First-principles data

PBEsol gives a neutral Ni-on-Al antisite defect (Ni_Al) in orthorhombic NbCo3Ni3Al [Amm2] (32-site supercell, all Δμ = 0 relative to the elemental phases) a formation energy of 1.51 eV. HSE06 predicts that the (11-20) facet of hexagonal Cr4AuGaC2 [P-6m2] (5.7 Å slab) (remark: doubtful) has a work function of 4.35 eV. LDA predicts that TiNb3Al12 [Im-3m] has a density of states within about 0.4 eV of the Fermi level of 0.574 states/eV per atom. PBEsol predicts that an Al dopant on a Zn site (Al_Zn) in monoclinic Sr2ZnNSb [P2_1/m] (sublattice concentration 1/8) (remark: doubtful) has a substitution energy of 0.08 eV. LDA predicts that cubic Mg2NiCu [Fm-3m] has a volume of 13.7 Å³/atom. r²SCAN+D3(BJ) predicts that monoclinic ZrHf2Se5S [Cm] has a hole mass (harmonic mean over directions) of 0.591 m_e, a shear modulus (Hill average) of 24.52 GPa, a Young's modulus (Hill average) of 59.63 GPa, an energy of mixing from ZrHf2Se6 and ZrHf2S6 in the P-31m structure of 1.233 meV/atom and a Poisson's ratio (Hill average) of 0.216. PBEsol gives rhombohedral CaPtZn2 [R3m] a calculated band gap of 0.00 eV. mBEEF gives the (0 1 0) facet of monoclinic Ge3SiC4 [Cm] (16.3 Å slab) (remark: doubtful: it includes the strain energy of another functional's geometry) a surface energy of 0.93 J/m2.